First-principles data

We ran HSE06+rVV10 on r²SCAN+rVV10 geometries on lone Zn atom on a substrate-free h-BN monolayer with a four-atom hole left by taking out one N and its three nearest neighbours (relaxed adsorbed position, 68 atoms per periodic cell of the sheet) and found that its HOMO energy referenced to vacuum at the atom-bearing face is -6.56 eV and its E_LUMO − E_vac (atom side) is -5.26 eV. We ran r²SCAN+rVV10 on one Mo atom on a free-standing 1H-MoSe2 monolayer with an Se tetravacancy, two adjacent sites vacant in both the top and bottom faces (relaxed adsorbed position, 77 atoms per periodic cell of the sheet) and found that its HOMO energy referenced to vacuum at the atom-bearing face is -5.08 eV and its E_LUMO − E_vac (atom side) is -4.66 eV. When one Pt atom on free-standing monolayer h-BN with a 21.8° tilt boundary of pentagons and heptagons, with N-N bonds (where it lands from above, in a periodic sheet of 96 atoms) is calculated with r²SCAN+rVV10 (remark: the cell has a second, opposite boundary), the HOMO energy referenced to vacuum at the atom-bearing face is -5.25 eV and the E_LUMO − E_vac (atom side) is -2.87 eV. When Cr (single atom) / free-standing pristine 1L 1T-ZrS2 (relaxed adsorbed position, 48 atoms per periodic cell of the sheet) is calculated with r²SCAN+rVV10, the HOMO energy referenced to vacuum at the atom-bearing face is -5.10 eV and the E_LUMO − E_vac (atom side) is -4.98 eV. We ran HSE06+rVV10 on r²SCAN+rVV10 geometries on one Al atom on a free-standing 1H-MoS2 monolayer with an S tetravacancy, two adjacent sites vacant in both the top and bottom faces (relaxed adsorbed position, 77 atoms per periodic cell of the sheet) and found that its HOMO energy referenced to vacuum at the atom-bearing face is -5.99 eV and its E_LUMO − E_vac (atom side) is -4.80 eV. We ran r²SCAN+rVV10 on Ru adatom on a free-standing 1H-MoS2 monolayer with a nearest-neighbour S divacancy in the top layer (deposited from above, final relaxed position, 79 atoms in the periodic sheet) and found that its HOMO energy referenced to vacuum at the atom-bearing face is -5.48 eV and its E_LUMO − E_vac (atom side) is -4.76 eV. We ran HSE06+rVV10 on r²SCAN+rVV10 geometries on one Na atom on free-standing monolayer 1H-WSe2 with a vacancy of one W and all its six Se neighbours (where it lands, in a periodic sheet of 74 atoms) and found that its HOMO energy referenced to vacuum at the atom-bearing face is -5.39 eV and its E_LUMO − E_vac (atom side) is -4.75 eV. When Al (single atom) / free-standing pristine 1L 1T-HfS2 (relaxed adsorbed position, 48 atoms per periodic cell of the sheet) is calculated with HSE06+rVV10 on r²SCAN+rVV10 geometries (remark: the spin state depends on the k-mesh), the HOMO energy referenced to vacuum at the atom-bearing face is -5.02 eV and the E_LUMO − E_vac (atom side) is -4.78 eV. When Co single atom + V_Se(top) in free-standing GaSe monolayer (deposited from above, final relaxed position, 63 atoms in the periodic sheet) is calculated with r²SCAN+rVV10, the HOMO energy referenced to vacuum at the atom-bearing face is -5.58 eV and the E_LUMO − E_vac (atom side) is -3.92 eV. When one calcium atom on a free-standing, defect-free hexagonal BN monolayer (relaxed adsorbed position, 72 atoms per periodic cell of the sheet) is calculated with r²SCAN+rVV10, the HOMO energy referenced to vacuum at the atom-bearing face is -3.71 eV and the E_LUMO − E_vac (atom side) is -1.71 eV. We ran HSE06+rVV10 on r²SCAN+rVV10 geometries on W (single atom) / free-standing pristine 1L 1T-HfSe2 (relaxed adsorbed position, 48 atoms per periodic cell of the sheet) and found that its HOMO energy referenced to vacuum at the atom-bearing face is -5.74 eV and its E_LUMO − E_vac (atom side) is -4.42 eV. When one Cu atom on free-standing monolayer 1H-MoS2 with two neighbouring empty S columns (where it lands, in a periodic sheet of 77 atoms) is calculated with HSE06+rVV10 on r²SCAN+rVV10 geometries, the HOMO energy referenced to vacuum at the atom-bearing face is -5.92 eV and the E_LUMO − E_vac (atom side) is -4.89 eV. When single Sb atom on suspended single-layer 1T-ZrS2 with one V_S in the top face (deposited from above, final relaxed position, 47 atoms in the periodic sheet) is calculated with r²SCAN+rVV10, the HOMO energy referenced to vacuum at the atom-bearing face is -5.85 eV and the E_LUMO − E_vac (atom side) is -5.43 eV. We ran r²SCAN+rVV10 on one Rh adatom on unsupported monolayer 1H-MoS2 with both S sites of one vertical column occupied by O (relaxed adsorbed position, 81 atoms per periodic cell of the sheet) and found that its HOMO energy referenced to vacuum at the atom-bearing face is -5.24 eV and its E_LUMO − E_vac (atom side) is -4.59 eV. We ran HSE06+rVV10 on r²SCAN+rVV10 geometries on Zn (single atom) / free-standing pristine 1L 1T-ZrS2 (relaxed adsorbed position, 48 atoms per periodic cell of the sheet) (remark: the spin state depends on the k-mesh) and found that its HOMO energy referenced to vacuum at the atom-bearing face is -5.06 eV and its E_LUMO − E_vac (atom side) is -4.81 eV. We ran HSE06+rVV10 on r²SCAN+rVV10 geometries on single Cs atom on suspended h-BN monolayer with a tetravacancy centred on one N whose 6 edge atoms are substituted by O (relaxed adsorbed position, 68 atoms per periodic cell of the sheet) and found that its HOMO energy referenced to vacuum at the atom-bearing face is -2.11 eV and its E_LUMO − E_vac (atom side) is -1.78 eV. When one K atom on a free-standing 1H-WSe2 sheet with a WSe3 vacancy complex cut from the top side, three Se neighbours of the missing W being absent (deposited from above, final relaxed position, 77 atoms in the periodic sheet) is calculated with HSE06+rVV10 on r²SCAN+rVV10 geometries, the HOMO energy referenced to vacuum at the atom-bearing face is -4.57 eV and the E_LUMO − E_vac (atom side) is -3.80 eV. When one Li atom on free-standing monolayer GaS with one S vacancy in the upper face (where it lands from above, in a periodic sheet of 63 atoms) is calculated with r²SCAN+rVV10, the HOMO energy referenced to vacuum at the atom-bearing face is -4.50 eV and the E_LUMO − E_vac (atom side) is -3.87 eV. When one Ag atom on free-standing monolayer 1H-MoS2 with two neighbouring empty S columns (where it lands, in a periodic sheet of 77 atoms) is calculated with HSE06+rVV10 on r²SCAN+rVV10 geometries, the HOMO energy referenced to vacuum at the atom-bearing face is -5.82 eV and the E_LUMO − E_vac (atom side) is -4.74 eV. When one Au atom on a free-standing 1H-WSe2 sheet with a WSe3 vacancy complex cut from the top side, three Se neighbours of the missing W being absent (deposited from above, final relaxed position, 77 atoms in the periodic sheet) is calculated with r²SCAN+rVV10, the HOMO energy referenced to vacuum at the atom-bearing face is -4.98 eV and the E_LUMO − E_vac (atom side) is -4.65 eV. We ran r²SCAN+rVV10 on one Rh atom adsorbed on 6% biaxially tensile-strained free-standing monolayer h-BN with a single B vacancy (relaxed adsorbed position, 71 atoms per periodic cell of the sheet) and found that its HOMO energy referenced to vacuum at the atom-bearing face is -5.50 eV and its E_LUMO − E_vac (atom side) is -3.49 eV. We ran HSE06+rVV10 on r²SCAN+rVV10 geometries on one Sn atom on a free-standing 1H-WSe2 sheet with a WSe3 vacancy complex cut from the top side, three Se neighbours of the missing W being absent (deposited from above, final relaxed position, 77 atoms in the periodic sheet) and found that its HOMO energy referenced to vacuum at the atom-bearing face is -5.16 eV and its E_LUMO − E_vac (atom side) is -4.40 eV. When h-BN monolayer, free-standing, with a 21.8° tilt grain boundary of 5- and 7-membered rings with like-atom N-N bonds, and one Ir atom (deposited from above, final relaxed position, 96 atoms in the periodic sheet) is calculated with r²SCAN+rVV10 (remark: the cell has a second, opposite boundary), the HOMO energy referenced to vacuum at the atom-bearing face is -4.97 eV and the E_LUMO − E_vac (atom side) is -3.58 eV. We ran r²SCAN+rVV10 on one Ni atom adsorbed on 2% biaxially tensile-strained free-standing monolayer h-BN with a single B vacancy (relaxed adsorbed position, 71 atoms per periodic cell of the sheet) and found that its HOMO energy referenced to vacuum at the atom-bearing face is -5.33 eV and its E_LUMO − E_vac (atom side) is -4.76 eV.